r²SCAN+rVV10 gives the reaction O-H* + Ru(EtCp)2 → O-Ru(EtCp)* + EtCpH (Ru(EtCp)2 = bis(ethylcyclopentadienyl)ruthenium) at a full inhibitor layer of tris(dimethylamino)(methyl)silane (bound by SiMe(NMe2)3 + H* → SiC5H15N2* + C2H7N; 1.4 per nm²) on amorphous SiO2 with 4.1 OH per 100 Å² of surface (1.45 nm² cell) (remark: one patch of a glass that a learned potential made; the slab has a lower form) a transition-state H–C distance (reacting atoms) of 1.36 Å, a transition-state Ru–O distance (reacting atoms) of 2.26 Å, a transition-state O–H distance (reacting atoms) of 1.22 Å, a d(Ru–C)_TS, shortest of 5 reacting pairs of 2.18 Å and a longest reacting Ru–C bond distance in the transition-state structure, of 5 of 2.93 Å.